First-principles data

ordered Ga0.2Al0.8P0.8As0.2(010) (space group Cm, No. 8), slab thickness = 5.8 Å | LAK (remark: doubtful: it includes the strain energy of another functional's geometry) | E_surf 1.05 J/m^2
ordered NaTaSe0.5S1.5(11-20) (space group P3m1, No. 156), slab thickness = 8.5 Å | HISS (remark: doubtful: it includes the strain energy of another functional's geometry) | E_surf 1.16 J/m^2
CoIn2(100) (space group Fddd, No. 70), slab thickness = 7.7 Å | r2SCAN meta-GGA | E_surf 0.68 J/m^2
ordered In0.2Ga0.8P0.8As0.2(010) (space group Cm, No. 8), slab thickness = 7.9 Å | r2SCAN+SOC (remark: doubtful: it includes the strain energy of another functional's geometry) | E_surf 0.79 J/m^2
NbSi(001) (space group P213, No. 198), slab thickness = 7.5 Å | r2SCAN meta-GGA | E_surf 1.98 J/m^2
rutile (titania), (110) face, slab thickness = 9.8 Å | MACE-MPA-0 (machine-learned potential) | E_surf 0.57 J/m^2 [measured: TiO2 (rutile, P42/mnm): mean surface energy = 2.2 J/m² (anhydrous surface)]
Y2RhNiAl(100) (space group Imm2, No. 44), slab thickness = 4.1 Å | r2SCAN+rVV10 | E_surf 1.52 J/m^2
Ti4MoIr5(110) (space group P4/mmm, No. 123), slab thickness = 4.0 Å | PET-OMAD-S (machine-learned potential) | E_surf 2.45 J/m^2
Y3ScAl4 (space group P4/mmm), (110) surface, 9.9 Å film | GGA-PBEsol | E_surf 1.24 J/m^2
PbBrI(100) (space group Pnma, No. 62), slab thickness = 8.7 Å | PBEsol+D3(BJ) (remark: doubtful: it includes the strain energy of another functional's geometry) | E_surf 0.34 J/m^2
Ga2Al3 (space group R-3m), (10-11) surface, 7.5 Å film | vdW-DF-C09 (remark: doubtful: it includes the strain energy of another functional's geometry) | E_surf 0.96 J/m^2
Ca2AsI (space group R-3m), (11-20) surface, 4.3 Å film | CHGNet 0.3.0+D3(BJ) (machine-learned potential) | E_surf 0.70 J/m^2
ordered Ba0.5Sr0.5ZrO3(100) (space group I-42m, No. 121), slab thickness = 5.8 Å | GGA-PBEsol | E_surf 1.02 J/m^2
PbCdSnS3(11-20) (space group P3m1, No. 156), slab thickness = 6.0 Å | r2SCAN+rVV10 | E_surf 0.56 J/m^2
MgYPt4Al2(11-20) (space group R-3m, No. 166), slab thickness = 10.7 Å | HSE06 hybrid DFT (remark: doubtful: it includes the strain energy of another functional's geometry) | E_surf 1.46 J/m^2
Li2O (space group P42/mnm), (001) surface, 13.8 Å film | r2SCAN+D4 (remark: doubtful: it includes the strain energy of another functional's geometry) | E_surf 1.39 J/m^2